DFT results

| Formula | Symmetry | Case | Theory | Remark | Result |
|---|---|---|---|---|---|
| Sc₄InC₂S | P-6m2 | - | DFT-PBEsol | - | elastic constant C33 208.7 GPa; elastic constant C44 55.47 GPa; Poisson's ratio (Hill average) 0.227; longitudinal speed of sound in a polycrystal 6.697 km/s; transverse speed of sound in a polycrystal 3.980 km/s; elastic Debye temperature 514.7 K |
| Mg2SeTe | R3m | -3.6% biaxial strain in the (0001) plane | PET-OMat-S (machine-learned potential) | without LO-TO splitting | highest zone-center phonon 304 cm⁻¹ |
| CdGaSbSe | R3m | - | PET-OMat-S (machine-learned potential) | - | bulk modulus 42 GPa |
| Y₅Mg | P-6m2 | - | r²SCAN+SOC | - | volume 32.2 Å³ per atom |
| Rh₅Zn | Cmmm | - | r²SCAN+SOC | - | formation energy -0.08 eV per atom |
| Gd₃ScN | Pm-3m | - | MACE-MPA-0 (machine-learned potential) | - | formation energy -0.57 eV per atom |
| Ba2Mg2P2O | I4/mmm | - | DFT-HSE06 | - | elastic constant C13 17.51 GPa; elastic constant C33 58.33 GPa; elastic constant C44 24.29 GPa; Poisson's ratio (Hill average) 0.194; longitudinal speed of sound in a polycrystal 4.638 km/s; transverse speed of sound in a polycrystal 2.857 km/s |
| MnRh2Ga | Fm-3m | +1.5% uniaxial strain along [001] | DFT-PBEsol | - | volume 13.3 Å³ per atom |
| MgZnSSe | R3m | - | DFT-r2SCAN | - | formation energy -1.24 eV per atom |
| Hf2CSn MAX phase | P63/mmc | +2.25% shear strain between [1-100] and [0001] | DFT-r2SCAN | - | density of states within about 0.2 eV of the Fermi level 0.356 states/eV per atom; energy relative to the unstrained cell 2.967 meV/atom; shear stress 2.391 GPa |
| CaYPt₂ | P4/mmm | - | PET-OMat-S (machine-learned potential) | - | formation energy -1.08 eV per atom |
| Hf4N4SO | Cmmm | - | AK13 | doubtful | hole mass (harmonic mean over directions) 0.686 m_e |
| Mo₂ReSSe₅ | Cm | -1.6% biaxial strain in the (001) plane | HISS+SOC | - | computed band gap 0.00 eV |
| Ti₂AgZnGa₂ | P-6m2 | at 12 GPa | DFT-r2SCAN | - | density of states within about 0.2 eV of the Fermi level 0.557 states/eV per atom |
| NiRe2O8 | P-3m1 | - | GW (G₀W₀@r²SCAN) | - | computed band gap 4.86 eV |
| ZnSe | R3m | -1% biaxial strain in the (0001) plane | PET-OMat-S (machine-learned potential) | - | lowest optical phonon at the zone centre (negative if imaginary) 42.17 cm⁻¹ |